Computed values

* Al2Sr3N4 in Pnna, T = 300 K: r²SCAN cubic forces at classical thermal displacements percent of harmonic 14, four phonon percent of heat carrying phonons scattering 6, tunnelling percent of conductivity 15
* Sn2Ir in Fm-3m, T = 300 K: r²SCAN cubic forces at classical thermal displacements percent of harmonic 20, four phonon percent of heat carrying phonons scattering 8, tunnelling percent of conductivity 2
* SnSrS3 in Pnma, T = 600 K: r²SCAN cubic forces at classical thermal displacements percent of harmonic 26, four phonon percent of heat carrying phonons scattering 11, tunnelling percent of conductivity 21
* SnNiTeO6 in P-31c, T = 600 K: r²SCAN+U cubic forces at classical thermal displacements percent of harmonic 18, four phonon percent of heat carrying phonons scattering 5, tunnelling percent of conductivity 5
* AgInSnTe4 in I-4, at 300 K: r²SCAN+rVV10 cubic forces at classical thermal displacements percent of harmonic 21, four phonon percent of heat carrying phonons scattering 17, tunnelling percent of conductivity 2
* W in Pm-3n, T = 300 K: r²SCAN cubic forces at classical thermal displacements percent of harmonic 8, four phonon percent of heat carrying phonons scattering 5, tunnelling percent of conductivity 1
* BiNiO3 in R3, at 600 K: r²SCAN+U cubic forces at classical thermal displacements percent of harmonic 24, four phonon percent of heat carrying phonons scattering 9, tunnelling percent of conductivity 18
* PdTa2Se2S4 in C2/m, T = 600 K: r²SCAN+rVV10 cubic forces at classical thermal displacements percent of harmonic 22, four phonon percent of heat carrying phonons scattering 11, tunnelling percent of conductivity 2
* ZnGdCsTe3 in Cmcm, T = 300 K: r²SCAN+rVV10 cubic forces at classical thermal displacements percent of harmonic 22, four phonon percent of heat carrying phonons scattering 12, tunnelling percent of conductivity 7
* TiScSbO6 in P-31c, T = 300 K: r²SCAN cubic forces at classical thermal displacements percent of harmonic 14, four phonon percent of heat carrying phonons scattering 4, tunnelling percent of conductivity 6
* ScSb3Te6 in R-3m, T = 300 K: r²SCAN+rVV10 cubic forces at classical thermal displacements percent of harmonic 21, four phonon percent of heat carrying phonons scattering 7, tunnelling percent of conductivity 14
* InPSe2S2 in P1, T = 600 K: r²SCAN+rVV10 cubic forces at classical thermal displacements percent of harmonic 23, four phonon percent of heat carrying phonons scattering 21, tunnelling percent of conductivity 5
* AsSBr in P21/c, at 600 K: r²SCAN+rVV10 cubic forces at classical thermal displacements percent of harmonic 23, four phonon percent of heat carrying phonons scattering 19, tunnelling percent of conductivity 20
* Ga2BaGe2O8 in P2_1/c, T = 300 K: r²SCAN cubic forces at classical thermal displacements percent of harmonic 16, four phonon percent of heat carrying phonons scattering 16, tunnelling percent of conductivity 15
* BeS in R3m, T = 300 K: r²SCAN cubic forces at classical thermal displacements percent of harmonic 15, four phonon percent of heat carrying phonons scattering 5, tunnelling percent of conductivity 2
* Mg2GaO5B in Pbam, T = 600 K: r²SCAN cubic forces at classical thermal displacements percent of harmonic 19, four phonon percent of heat carrying phonons scattering 10, tunnelling percent of conductivity 18
* MnMg2O4 in Cmmm, T = 300 K: r²SCAN+U cubic forces at classical thermal displacements percent of harmonic 13, four phonon percent of heat carrying phonons scattering 4, tunnelling percent of conductivity 1
* BaSiO3 in C2/c, T = 300 K: r²SCAN cubic forces at classical thermal displacements percent of harmonic 14, four phonon percent of heat carrying phonons scattering 5, tunnelling percent of conductivity 7